Simulation summary

With BEEF-vdW, we obtain for the (100) surface of Ta2VRu5 (space group Pbam) (13.3 Å film) (remark: doubtful: it includes the strain energy of another functional's geometry) a γ$_{surf}$ of 2.9 J m⁻². With r2SCAN meta-GGA, we obtain for Hf$_5$TiN$_6$ (hafnium titanium nitride) (space group R32) an a of 5.391 Å and a cell parameter along the c axis of 16.16 Å. With DFT (PBEsol), we obtain for substitutional Lu on the Sc site in ScZr$_2$In$_3$ intermetallic (space group Cmmm) (1 in 6) an electronic density of states near the Fermi level (within about 0.4 eV) of 0.804 states/eV per atom. Calculations on PbZnSe$_2$ (lead zinc selenide) (space group P6$_3$mc) with GW (G₀W₀@HSE06) yield a theoretical bandgap of 1.4 eV. With r2SCAN meta-GGA, we obtain for a neutral Ru vacancy (site 5 of 8) in W3MoRu12 (space group Pmm2) (32-atom cell) a mean radial shift ⟨Δr⟩ of the defect's first neighbours (negative if inward) of -0.021 Å and a largest host-atom relaxation distance of 0.056 Å. With DFT (PBEsol), we obtain for TaW$_5$Mo$_6$ intermetallic (space group Immm) an electronic density of states near the Fermi level (within about 0.4 eV) of 0.491 states/eV per atom. Calculations on the (11$\bar{2}$0) facet of Zr$_3$VIn$_2$C$_2$ (zirconium vanadium indium carbide) (space group P3m1) (8.1 Å film) with DFT (PBEsol) yield a theoretical bandgap of 0.0 eV. Calculations on substitutional In on the Pt site (site 1 of 2) in SnPt$_3$Se$_8$ (tin platinum selenide) (space group P$\bar{3}$m1) (1 in 9) with rVV10 yield an electronic density of states near the Fermi level (within about 0.4 eV) of 0.247 states/eV per atom. Calculations on a neutral vacancy on the Nb sublattice (site 1 of 5) in Nb$_{14}$VSn intermetallic (space group P4/mmm) (32-atom cell, from the pure elements) with vdW-DF2 (remark: doubtful: it includes the strain energy of another functional's geometry) yield an E$_{form}$ of 1.3 eV. Calculations on VSb$_3$Se$_8$ (space group R$\bar{3}$m) with rVV10 yield an atomic volume of 27 Å3/atom. Calculations on a neutral H interstitial in KMo6S8 (space group R-3) (30-atom cell) with DFT (PBEsol) yield an electronic density of states near the Fermi level (within about 0.4 eV) of 0.521 states/eV per atom. With r²SCAN+rVV10, we obtain for the neutral Cu interstitial in Na$_2$MnSnSe$_4$ (sodium manganese tin selenide) (space group P$\bar{4}$) (32-atom cell, from the pure elements) (remark: doubtful: it includes the strain energy of another functional's geometry) an E$_{form}$ of 1.2 eV. Calculations on FeCoNi$_2$Pt$_4$ intermetallic (space group I4/mmm) with EAM (force field) (remark: doubtful: the cell and its end members may not have kept one structure) yield an enthalpy of mixing ΔH$_{mix}$ from the Fm$\bar{3}$m end members FeCoPt$_6$ and FeCoNi$_6$ of -81.05 meV/atom. Calculations on P substituting for S in Cs2PdS2 (space group Immm) (1 in 14) with HSE06 hybrid DFT yield a theoretical max. energy gap near E$_F$ of 1.220 eV, a theoretical HOMO-LUMO gap of 1.220 eV, a net spin magnetic moment per cell of 1 Bohr magnetons and a largest on-site spin moment of 0.362 Bohr magnetons. Calculations on the (110) facet of MgSc$_3$In intermetallic (space group Cmcm) (9.1 Å film) with r2SCAN meta-GGA yield a WF of 3.4 eV. With MACE-MPA-0 (machine-learned potential), we obtain for Ni$_6$Ge$_2$Si (space group P$\bar{6}$2m) a lowest zone-center optical phonon frequency (negative if imaginary) of 100.2 cm-1.